{"formula": "Ba3Au2Sn7", "sg": "Cmmm", "xc": "r2SCAN", "Drude plasma energy ħΩ_p [eV]": 3.20, "root-mean-square Fermi velocity [×10⁵ m/s]": 5.48, "λ × ρ0 [×10⁻¹⁶ Ω m²]": 29.0, "smallest intraband plasma frequency [eV]": 2.06, "ωp,max [eV]": 3.67, "ρ × λ (best axis) [×10⁻¹⁶ Ω m²]": 23.2}
{"formula": "Bi4Au3O12", "sg": "Im-3", "xc": "r2SCAN", "Drude plasma energy ħΩ_p [eV]": 2.29, "root-mean-square Fermi velocity [×10⁵ m/s]": 4.57, "λ × ρ0 [×10⁻¹⁶ Ω m²]": 43.1}
{"formula": "YAg2Si2", "sg": "I4/mmm", "xc": "r2SCAN", "Drude plasma energy ħΩ_p [eV]": 4.46, "root-mean-square Fermi velocity [×10⁵ m/s]": 8.61, "λ × ρ0 [×10⁻¹⁶ Ω m²]": 21.7, "smallest intraband plasma frequency [eV]": 4.23, "ωp,max [eV]": 4.57, "ρ × λ (best axis) [×10⁻¹⁶ Ω m²]": 21.1}
{"formula": "Fe-Ni-Rh compound Fe3Ni6Rh", "sg": "P2_1/m, no. 11", "xc": "r2SCAN", "Drude plasma energy ħΩ_p [eV]": 4.56, "root-mean-square Fermi velocity [×10⁵ m/s]": 3.58, "λ × ρ0 [×10⁻¹⁶ Ω m²]": 13.9, "smallest intraband plasma frequency [eV]": 4.30, "ωp,max [eV]": 4.71, "ρ × λ (best axis) [×10⁻¹⁶ Ω m²]": 11.3}
{"formula": "Nb-Ru-Sn compound Nb2Ru3Sn", "sg": "Cmmm, no. 65", "xc": "r2SCAN", "Drude plasma energy ħΩ_p [eV]": 4.02, "root-mean-square Fermi velocity [×10⁵ m/s]": 3.36, "λ × ρ0 [×10⁻¹⁶ Ω m²]": 10.8, "smallest intraband plasma frequency [eV]": 2.42, "ωp,max [eV]": 5.22, "ρ × λ (best axis) [×10⁻¹⁶ Ω m²]": 6.26}
{"formula": "HfTiB4", "sg": "Immm", "xc": "r2SCAN", "Drude plasma energy ħΩ_p [eV]": 4.17, "root-mean-square Fermi velocity [×10⁵ m/s]": 7.62, "λ × ρ0 [×10⁻¹⁶ Ω m²]": 22.4, "smallest intraband plasma frequency [eV]": 4.06, "ωp,max [eV]": 4.27, "ρ × λ (best axis) [×10⁻¹⁶ Ω m²]": 21.4}
{"formula": "YPd15Bi4", "sg": "P4/mmm", "xc": "r2SCAN", "Drude plasma energy ħΩ_p [eV]": 3.10, "root-mean-square Fermi velocity [×10⁵ m/s]": 3.18, "λ × ρ0 [×10⁻¹⁶ Ω m²]": 19.0, "smallest intraband plasma frequency [eV]": 1.96, "ωp,max [eV]": 3.53, "ρ × λ (best axis) [×10⁻¹⁶ Ω m²]": 14.9}
{"formula": "SrCo6As4", "sg": "P-6m2", "xc": "r2SCAN", "Drude plasma energy ħΩ_p [eV]": 2.07, "root-mean-square Fermi velocity [×10⁵ m/s]": 2.03, "λ × ρ0 [×10⁻¹⁶ Ω m²]": 25.7, "smallest intraband plasma frequency [eV]": 1.02, "ωp,max [eV]": 3.27, "ρ × λ (best axis) [×10⁻¹⁶ Ω m²]": 10.7}
{"formula": "Ca-Pd-Bi compound Ca6PdBi2", "sg": "P-62m, no. 189", "xc": "r2SCAN+rVV10", "Drude plasma energy ħΩ_p [eV]": 1.50, "root-mean-square Fermi velocity [×10⁵ m/s]": 2.39, "λ × ρ0 [×10⁻¹⁶ Ω m²]": 63.2, "smallest intraband plasma frequency [eV]": 0.90, "ωp,max [eV]": 2.26, "ρ × λ (best axis) [×10⁻¹⁶ Ω m²]": 33.6}
{"formula": "Pd-Cu-Zn compound Pd2CuZn9", "sg": "P-1, no. 2", "xc": "r2SCAN", "Drude plasma energy ħΩ_p [eV]": 7.39, "root-mean-square Fermi velocity [×10⁵ m/s]": 10.6, "λ × ρ0 [×10⁻¹⁶ Ω m²]": 10.0, "smallest intraband plasma frequency [eV]": 6.73, "ωp,max [eV]": 7.92, "ρ × λ (best axis) [×10⁻¹⁶ Ω m²]": 9.18}
{"formula": "nickel gold nitride (Ni3AuN)", "sg": "Pmmm, no. 47", "xc": "r2SCAN", "Drude plasma energy ħΩ_p [eV]": 3.72, "root-mean-square Fermi velocity [×10⁵ m/s]": 3.19, "λ × ρ0 [×10⁻¹⁶ Ω m²]": 12.7, "smallest intraband plasma frequency [eV]": 3.35, "ωp,max [eV]": 4.32, "ρ × λ (best axis) [×10⁻¹⁶ Ω m²]": 10.1}
{"formula": "lanthanum iron boride (La2Fe5B4)", "sg": "Fmmm, no. 69", "xc": "r2SCAN", "Drude plasma energy ħΩ_p [eV]": 2.48, "root-mean-square Fermi velocity [×10⁵ m/s]": 3.21, "λ × ρ0 [×10⁻¹⁶ Ω m²]": 26.7, "smallest intraband plasma frequency [eV]": 1.88, "ωp,max [eV]": 3.09, "ρ × λ (best axis) [×10⁻¹⁶ Ω m²]": 18.0}
{"formula": "Yb-Ag-Ga compound YbAgGa2", "sg": "Pnma, no. 62", "xc": "r2SCAN", "Drude plasma energy ħΩ_p [eV]": 3.03, "root-mean-square Fermi velocity [×10⁵ m/s]": 3.29, "λ × ρ0 [×10⁻¹⁶ Ω m²]": 19.0, "smallest intraband plasma frequency [eV]": 2.29, "ωp,max [eV]": 3.94, "ρ × λ (best axis) [×10⁻¹⁶ Ω m²]": 11.1}
{"formula": "Mg3AuGa3Ge2", "sg": "P-62m", "xc": "r2SCAN", "Drude plasma energy ħΩ_p [eV]": 4.70, "root-mean-square Fermi velocity [×10⁵ m/s]": 8.00, "λ × ρ0 [×10⁻¹⁶ Ω m²]": 19.2, "smallest intraband plasma frequency [eV]": 4.59, "ωp,max [eV]": 4.92, "ρ × λ (best axis) [×10⁻¹⁶ Ω m²]": 17.8}
{"formula": "La-Au-Al compound LaAu2Al4", "sg": "Pnma, no. 62", "xc": "r2SCAN", "Drude plasma energy ħΩ_p [eV]": 3.24, "root-mean-square Fermi velocity [×10⁵ m/s]": 5.49, "λ × ρ0 [×10⁻¹⁶ Ω m²]": 26.9, "smallest intraband plasma frequency [eV]": 1.99, "ωp,max [eV]": 4.44, "ρ × λ (best axis) [×10⁻¹⁶ Ω m²]": 14.7}
{"formula": "Sr3Zn2Bi4", "sg": "C2/m", "xc": "r2SCAN+rVV10", "Drude plasma energy ħΩ_p [eV]": 2.66, "root-mean-square Fermi velocity [×10⁵ m/s]": 4.28, "λ × ρ0 [×10⁻¹⁶ Ω m²]": 33.7, "smallest intraband plasma frequency [eV]": 1.09, "ωp,max [eV]": 3.44, "ρ × λ (best axis) [×10⁻¹⁶ Ω m²]": 22.2}